Calculated properties

Q: What does LDA give for the Co-Ag compound CoAg5 (Cmmm, No. 65) (remark: not the ground state)?
A: The DOS within ~0.2 eV of E_F is 1.122 states/eV per atom, the DOS spin polarization near E_F is -74.50 % and the maximum local spin moment is 1.568 μB.

Q: What does r²SCAN give for ordered Sn0.2Ge0.8 (R3m, No. 160) (uniaxial strain ∥ [0001]: -0.8%)?
A: The DOS within ~0.2 eV of E_F is 0.029 states/eV per atom, the energy difference ΔE with respect to the unstrained lattice is 0.654 meV/atom and the uniaxial stress (tension positive) is -1.041 GPa.

Task: estimate the GGA-PBEsol result for iron palladium oxide (Fe3PdO) (Pm-3m, No. 221).
Answer: DOS within ~0.2 eV of E_F 0.832 states/eV per atom, DOS spin polarization near E_F -83.44 %, VRH shear modulus G 83.53 GPa, isotropic Young's modulus in the Voigt–Reuss–Hill (VRH) scheme 220.6 GPa, single-crystal elastic constant C11 321.9 GPa and single-crystal elastic constant C12 146.3 GPa

Q: What does GGA-PBEsol give for LaNiAs (I41md) (on the lattice of LaPtAs)?
A: The DOS within ~0.2 eV of E_F is 0.583 states/eV per atom.

Task: estimate the GGA-PBEsol result for the Nb-Ti-Pt compound Nb6TiPt (Pm-3, No. 200) (remark: doubtful: the average over energy may be far from the value at the Fermi level itself, and can even change the other way).
Answer: DOS within ~0.2 eV of E_F 1.383 states/eV per atom

Task: estimate the GGA-PBEsol result for Cu2HgGeS2Te2 (Fmm2) (+0.8% biaxial strain in the (010) plane).
Answer: DOS within ~0.2 eV of E_F 0.132 states/eV per atom, energy difference ΔE with respect to the unstrained lattice 1.068 meV/atom and mean in-plane stress σ_∥ (positive = tensile) 0.876 GPa

Q: What does vdW-DF2 give for the Sc-Ni-Sn compound Sc2Ni2Sn (Immm, No. 71)?
A: The DOS within ~0.2 eV of E_F is 0.655 states/eV per atom.

Q: What does MS0 give for CGe3Sn2 (P3m1, No. 156) ((10-10) in-plane biaxial strain of +1.2%)?
A: The DOS within ~0.2 eV of E_F is 0.105 states/eV per atom.

Q: What does WC give for the Sc-Zr-Zn-Cd compound ScZrZnCd (I4/mmm, No. 139)?
A: The DOS within ~0.2 eV of E_F is 1.005 states/eV per atom.

Task: estimate the SCAN result for titanium ruthenium telluride (Ti6RuTe2) (P-62m, No. 189).
Answer: DOS within ~0.2 eV of E_F 0.921 states/eV per atom

Q: What does GGA-PBEsol give for delafossite O2PdRh (uniaxial strain ∥ [11-20]: -3%)?
A: The DOS within ~0.2 eV of E_F is 0.168 states/eV per atom, the mean Fermi speed is 5.215 10⁵ m/s, the energy difference ΔE with respect to the unstrained lattice is 4.559 meV/atom and the uniaxial stress (tension positive) is -4.303 GPa.

Task: estimate the GGA-PBEsol result for nickel germanide (NiGe) (P2_13, No. 198).
Answer: DOS within ~0.2 eV of E_F 0.428 states/eV per atom

Q: What does r²SCAN+SOC give for MgHf2C (R-3m)?
A: The DOS within ~0.2 eV of E_F is 0.454 states/eV per atom and the mean Fermi speed is 3.820 10⁵ m/s.

Q: What does OFR2 give for TiGe (P4/mmm)?
A: The DOS within ~0.2 eV of E_F is 0.726 states/eV per atom.

Q: What does WC give for hafnium nickel phosphide (HfNi2P2) (I4/mmm, No. 139)?
A: The DOS within ~0.2 eV of E_F is 0.371 states/eV per atom.

Task: estimate the HSE06+D3(BJ) result for Bi2Te3-type In2Te3 (uniaxial strain ∥ [0001]: -2.4%).
Answer: DOS within ~0.2 eV of E_F 0.164 states/eV per atom, energy difference ΔE with respect to the unstrained lattice 2.435 meV/atom and uniaxial stress (tension positive) -1.132 GPa